We ran r2SCAN meta-GGA on triclinic Ag1 Cu2 F8 Si1 [P1̄] and found that its bulk modulus is 46 GPa.
We ran r2SCAN meta-GGA on tetragonal Co2 Hf1 Sc1 [P4/mmm] and found that its bulk modulus is 128 GPa.